Formula	Symmetry	Case	Theory	Remark	Result	expt.
Mo3Cr	P4/mmm, #123	-	r2SCAN	-	lattice constant a 3.083 Å; lattice constant c 6.158 Å; density 9.641 g/cm³; mean distance to the nearest neighbour 2.654 Å; shortest distance between two atoms 2.638 Å	-
Y5PtZn4 (101)	P4/mmm, #123	thickness t = 10.4 Å	r2SCAN	-	mean distance to the nearest neighbour 2.934 Å; distance between the film's outermost nuclei 9.769 Å; shortest distance between two atoms 2.738 Å	-
Zr3Co2PdAl3	P-62m, #189	-	vdW-DF-cx	-	density of states within about 0.2 eV of the Fermi level 0.556 states/eV per atom	-
Sc2VAlO6	R3, #146	-	r²SCAN+D3(BJ)-ATM	-	largest spin moment on one atom 1.587 μB	-
BaNi3 (10-10)	R-3m, #166	thickness t = 11.7 Å	PET-OMat-S (machine-learned potential)	-	surface energy 1.26 J/m2	-
TlIrCrO6	P312, #149	neutral F(i) center, 27-atom supercell	PBEsol	-	density of states within about 0.4 eV of the Fermi level 0.595 states/eV per atom; spin polarisation near the Fermi level 20.53 %; largest spin moment on one atom 1.298 μB	-
cubic TiS2	-	Rh(Ti) center, 1/16 substitution	GFN1-xTB (tight binding)	-	calculated widest gap near the Fermi level 0.263 eV; calculated gap between filled and empty levels 0.000 eV	undoped TiS2 (C6, P-3m1): optical gap 0.7 eV (298 K, Ti1+xS2, x near 0)
BaGa4O7	P63/m	-	MACE-MPA-0 (machine-learned potential)	-	energy of formation -2.23 eV/atom	-
BaCaLa (100)	P4/nmm, #129	thickness t = 5.9 Å	r2SCAN	doubtful	density of states within about 0.2 eV of the Fermi level 1.591 states/eV per atom	-
AlGa5Te6	Cm, #8	-	r²SCAN+D3(BJ)	-	mean distance from Ga to its 4 nearest neighbours 2.610 Å; mean distance from Al to its 4 nearest neighbours 2.604 Å	-
Ti2Ir2Co2ZnGa	P-4m2	Sc substituting for Ti (site 2 of 2), 1 in 8	PBEsol	-	density of states within about 0.4 eV of the Fermi level 0.469 states/eV per atom; spin polarisation near the Fermi level 30.47 %; net spin moment of the cell 3.046 μB; largest spin moment on one atom 0.449 μB	-
AuSn3Sb2	I4/mmm, #139	In(Sn) center (next to 4 Au and 2 Sb), 1/15 substitution	PBEsol	-	substitution energy 0.05 eV	-
CdHg2SeTe2 (100)	Imm2, #44	thickness t = 6.8 Å	LDA	-	calculated smallest direct gap 0.756 eV	-
Fe5Pt4Pd (110)	P4/mmm, #123	thickness t = 7.6 Å	PBEsol	-	work function 5.02 eV	-
Fe6SiGe2	P-62m, #189	-	PBEsol	-	density of states within about 0.2 eV of the Fermi level 0.656 states/eV per atom; spin polarisation near the Fermi level -56.85 %; shear modulus (Hill average) 66.23 GPa; Young's modulus (Hill average) 178.5 GPa; elastic constant C11 308.9 GPa; elastic constant C12 159.4 GPa	-
FrLuSe2	R-3m	-	PBEsol	-	bulk modulus 40 GPa	-